{"compound": "substitutional tungsten on an nickel site in a-Ni50Ta50", "system": "mean value over the sites sampled", "method": "RPBE on r²SCAN geometries", "remark": "not checked against measurements; a learned potential made the glass; only 1 site gave a value; sites were chosen for an easy hop of the host's atom", "energy barrier for hopping into an adjacent Ni vacancy [eV]": 2.27}
{"compound": "substitutional aluminum on an nickel site in a-Ni55W45", "system": "mean value over the sites sampled", "method": "r²SCAN", "remark": "not checked against measurements; a learned potential made the glass; only 1 site gave a value; sites were chosen for an easy hop of the host's atom", "energy barrier for hopping into an adjacent Ni vacancy [eV]": 0.09}